Formula	System	Method	Remark	Result
clean (100) facet of TiN	ordered monolayer of the thiol C11H25NS (R-SH → RS* + ½ H2, R = 11-aminoundecyl), Γ = 3.74 molecules nm⁻², 1/cell	optB88-vdW on rev-vdW-DF2 geometries	this kind of calculation missed its lab check; such changes were mostly too negative; noisy by about 0.05 eV	work-function modification Δϕ due to the coating 1.64 eV
pristine (0001) surface of hexagonal La$_{2}$O$_{3}$	ordered monolayer of the alcohol C4H10O (R-OH → RO* + H*, R = butyl, H* on a surface anion), Γ = 2.99 molecules nm⁻², 2/cell	r2SCAN+rVV10 on rev-vdW-DF2 geometries	this kind of calculation missed its lab check; such changes were mostly too negative; includes a rearrangement of the surface	change in work function after coating, taken as the vacuum-level step with band bending neglected -1.03 eV
bare Ta(110)	ordered monolayer of the alkyne C12H5F17 (R-C≡CH → RCC* + ½ H2, R = 1H,1H,2H,2H-perfluorodecyl), 3.26 molecules per nm², 1 per cell	r2SCAN+rVV10 on rev-vdW-DF2 geometries	this kind of calculation missed its lab check; such changes were mostly too negative	work-function modification Δϕ due to the coating 0.43 eV
bare tetragonal SrTiO3(001), TiO2-ended	ordered monolayer of the alcohol C8H18O (R-OH → RO* + H*, R = octyl, H* on a surface anion), Γ = 4.95 molecules nm⁻², 3/cell	BEEF-vdW on rev-vdW-DF2 geometries	this kind of calculation missed its lab check; such changes were mostly too negative	change in work function after coating, taken as the vacuum-level step with band bending neglected -0.78 eV
clean iridium (111) surface	ordered monolayer of the alcohol C18H38O (R-OH → RO* + ½ H2, R = octadecyl), Γ = 4.49 molecules nm⁻², 2/cell	BEEF-vdW on rev-vdW-DF2 geometries	this kind of calculation missed its lab check; such changes were mostly too negative	work-function modification Δϕ due to the coating -1.55 eV
(111) face of Ge with one Ge–H bond per top-layer atom	ordered monolayer of the alkene C20H40 (Ge-H* + R-CH=CH2 → Ge-CH2CH2R*, R = octadecyl), Γ = 4.81 molecules nm⁻², 2/cell	BEEF-vdW on rev-vdW-DF2 geometries	this kind of calculation missed its lab check; such changes were mostly too negative	change in work function after coating, taken as the vacuum-level step with band bending neglected -0.92 eV
uncovered (110) surface of GeO$_{2}$ with the rutile structure	ordered monolayer of the phosphonic acid C12H27O3P (R-PO(OH)2 → RPO3H* + H*, R = dodecyl, H* on a surface anion), Γ = 3.74 molecules nm⁻², 2/cell	r2SCAN+rVV10 on rev-vdW-DF2 geometries	this kind of calculation missed its lab check; sensitive to the slab's thickness; such changes were mostly too negative	change in work function after coating, taken as the vacuum-level step with band bending neglected -2.10 eV
clean tungsten (110) surface	ordered monolayer of the thiol C18H38S (R-SH → RS* + ½ H2, R = octadecyl), Γ = 4.72 molecules nm⁻², 1/cell	r2SCAN+rVV10 on rev-vdW-DF2 geometries	this kind of calculation missed its lab check; such changes were mostly too negative	work-function modification Δϕ due to the coating -2.27 eV
clean aluminum (111) surface	ordered monolayer of the phosphonic acid C10H6F17O3P (R-PO(OH)2 → RPO3H* + ½ H2, R = 1H,1H,2H,2H-perfluorodecyl), Γ = 2.42 molecules nm⁻², 1/cell	BEEF-vdW on rev-vdW-DF2 geometries	this kind of calculation missed its lab check; such changes were mostly too negative; a thicker slab binds a little more weakly	work-function modification Δϕ due to the coating -0.01 eV
uncoated wurtzite-phase ZnO (10$\bar{1}$0)	ordered monolayer of the phosphonic acid C6H7O3P (R-PO(OH)2 → RPO3H* + H*, R = phenyl, H* on a surface anion), Γ = 2.39 molecules nm⁻², 2/cell	optB88-vdW on rev-vdW-DF2 geometries	this kind of calculation missed its lab check; such changes were mostly too negative; protons moved, so the layer isn't quite the equation's product	change in work function after coating, taken as the vacuum-level step with band bending neglected -0.17 eV
bare Au(111)	ordered monolayer of the sulfonic acid C12H26O3S (R-SO3H → RSO3* + ½ H2, R = dodecyl), 4.58 molecules per nm², 1 per cell	optB88-vdW on rev-vdW-DF2 geometries	this kind of calculation missed its lab check; such changes were mostly too negative; noisy by about 0.05 eV; without the herringbone reconstruction	work-function modification Δϕ due to the coating -1.42 eV
clean (10$\bar{1}$0) facet of GaN	ordered monolayer of the carboxylic acid C12H22O2 (R-COOH → RCOO* + H*, R = undec-10-enyl, H* on a surface anion), Γ = 2.43 molecules nm⁻², 2/cell	r2SCAN+rVV10 on rev-vdW-DF2 geometries	this kind of calculation missed its lab check; such changes were mostly too negative	change in work function after coating, taken as the vacuum-level step with band bending neglected -1.11 eV
clean (110) facet of NiAl	ordered monolayer of the carboxylic acid C7HF5O2 (R-COOH → RCOO* + ½ H2, R = pentafluorophenyl), Γ = 2.89 molecules nm⁻², 1/cell	BEEF-vdW on rev-vdW-DF2 geometries	this kind of calculation missed its lab check; such changes were mostly too negative	work-function modification Δϕ due to the coating -0.21 eV
clean platinum (111) surface	ordered monolayer of the phosphonic acid C12H27O3P (R-PO(OH)2 → RPO3H* + ½ H2, R = dodecyl), Γ = 3.75 molecules nm⁻², 1/cell	optB88-vdW on rev-vdW-DF2 geometries	this kind of calculation missed its lab check; such changes were mostly too negative; noisy by about 0.05 eV	work-function modification Δϕ due to the coating -1.76 eV
clean copper (100) surface	ordered monolayer of the carboxylic acid C7H5F9O2 (R-COOH → RCOO* + ½ H2, R = 1H,1H,2H,2H-perfluorohexyl), Γ = 2.63 molecules nm⁻², 1/cell	rev-vdW-DF2	this kind of calculation missed its lab check; such changes were mostly too negative	work-function modification Δϕ due to the coating 0.07 eV
bare Re(0001)	ordered monolayer of the amine C10H6F17N (R-NH2 → RNH2*, R = 1H,1H,2H,2H-perfluorodecyl), 3.81 molecules per nm², 1 per cell	optB88-vdW on rev-vdW-DF2 geometries	this kind of calculation missed its lab check; such changes were mostly too negative; noisy by about 0.05 eV	work-function modification Δϕ due to the coating -1.44 eV
clean rhodium (111) surface	ordered monolayer of the phosphonic acid C18H39O3P (R-PO(OH)2 → RPO3* + H2, R = octadecyl), Γ = 4.6 molecules nm⁻², 2/cell	optB88-vdW on rev-vdW-DF2 geometries	this kind of calculation missed its lab check; such changes were mostly too negative; noisy by about 0.05 eV	work-function modification Δϕ due to the coating -1.08 eV
pristine m-HfO$_{2}$($\bar{1}$11)	ordered monolayer of the carboxylic acid C12H25NO2 (R-COOH → RCOO* + H*, R = 11-aminoundecyl, H* on a surface anion), Γ = 2.29 molecules nm⁻², 1/cell	BEEF-vdW on rev-vdW-DF2 geometries	this kind of calculation missed its lab check; such changes were mostly too negative	change in work function after coating, taken as the vacuum-level step with band bending neglected -1.92 eV
uncovered (110) surface of SnO$_{2}$ with the rutile structure	ordered monolayer of the carboxylic acid C7HF5O2 (R-COOH → RCOO* + H*, R = pentafluorophenyl, H* on a surface anion), Γ = 3.11 molecules nm⁻², 2/cell	r2SCAN+rVV10 on rev-vdW-DF2 geometries	this kind of calculation missed its lab check; sensitive to the slab's thickness; such changes were mostly too negative	change in work function after coating, taken as the vacuum-level step with band bending neglected -0.71 eV
bare monoclinic ZrO2(-111)	ordered monolayer of the phosphonic acid C11H25O4P (R-PO(OH)2 → RPO3H* + H*, R = 11-hydroxyundecyl, H* on a surface anion), 4.51 molecules per nm², 2 per cell	rev-vdW-DF2	this kind of calculation missed its lab check; such changes were mostly too negative; a proton has passed between the heads, so the equation gives their average form	change in work function after coating, taken as the vacuum-level step with band bending neglected -0.82 eV
clean cobalt (0001) surface	ordered monolayer of the carboxylic acid C8H8O2 (R-COOH → RCOO* + ½ H2, R = benzyl), Γ = 4.76 molecules nm⁻², 2/cell	r2SCAN+rVV10 on rev-vdW-DF2 geometries	this kind of calculation missed its lab check; such changes were mostly too negative	work-function modification Δϕ due to the coating -1.40 eV
clean (10$\bar{1}$0) facet of AlN	ordered monolayer of the carboxylic acid C12H24O3 (R-COOH → RCOO* + H*, R = 11-hydroxyundecyl, H* on a surface anion), Γ = 2.59 molecules nm⁻², 2/cell	optB88-vdW on rev-vdW-DF2 geometries	this kind of calculation missed its lab check; such changes were mostly too negative	change in work function after coating, taken as the vacuum-level step with band bending neglected -1.30 eV
hydroxylated α-Al2O3(0001), with 15.3 bridging OH per nm²	ordered monolayer of the silanetriol C6H7F9O3Si (O-H* + R-Si(OH)3 → O-Si(OH)2R* + H2O, R = 1H,1H,2H,2H-perfluorohexyl), 3.41 molecules per nm², 2 per cell	r2SCAN+rVV10 on rev-vdW-DF2 geometries	this kind of calculation missed its lab check; such changes were mostly too negative; the silanes aren't cross-linked	change in work function after coating, taken as the vacuum-level step with band bending neglected 1.35 eV
clean silver (111) surface	ordered monolayer of the amine C4H11N (R-NH2 → RNH2*, R = butyl), Γ = 3.97 molecules nm⁻², 2/cell	r2SCAN+rVV10 on rev-vdW-DF2 geometries	this kind of calculation missed its lab check; such changes were mostly too negative; not every molecule is bonded to the surface	work-function modification Δϕ due to the coating -1.56 eV